- MnAlSi (I4mm): HSE06's gap, shifted by Allen-Heine-Cardona theory (r2SCAN) and a learned potential's expansion (of a structure that only it relaxed) Eg (300 K, r2SCAN phonons) 1.92 eV
- ZrPdCu (P4/nmm): r2SCAN+rVV10 net magnetization 0.00 μB per atom
- Ga4SnSb2Te (I-42m): HSE06 with spin-orbit coupling where it matters, at 300 K HSE06 hole DOS mass 0.46 m_e
- Ni3Pt7 (C2/m), (1 1 -2) surface: DFT (r2SCAN) surface formation energy 1.69 J/m^2